Simulation summary

RPBE//rev-vdW-DF2 predicts that BH3* dissociating to BH2* + H* on Ir(111) at 2.5 Me-amd/nm² (1.61 nm² cell, Me-amd: N,N'-dimethylacetamidinate) (remark: no saddle was found on the path; the clean surface's cell may differ in width; the clean surface's value is doubtful; further bonds break past the saddle; the top lies below the separated reactants or products) has an E_top − E_top(clean surface) for the proposed reaction path, both vs. gas phase of 0.13 eV.
RPBE//rev-vdW-DF2 gives the Ni(PF3)4* → Ni(PF3)3* + PF3* step on a mixed Ni/Si-terminated NiSi(111) slab carrying 2.6 co-adsorbed N(CH3)2 per nm² (lateral cell area: 1.54 nm²) (remark: the clean surface was searched harder than the layer; no saddle was found on the path) an E_top − E_top(clean surface) for the proposed reaction path, both vs. gas phase of 0.13 eV.